First-principles data

When ordered CdS0.5Se0.5 (Cm, #8) (Cm-ordered, unlike-pair fraction 56%) is calculated with r²SCAN, the volume is 27 Å³ per atom. We ran PBE on LiCa2Al (Fm-3m) and found that its volume is 27 Å³ per atom. We ran PBEsol on ZrNb5CN5 (P3m1, #156) (P = 8 GPa) and found that its volume is 11 Å³ per atom. We ran PBEsol on LaRu4P12 (Im-3, #204) and found that its volume is 15 Å³ per atom.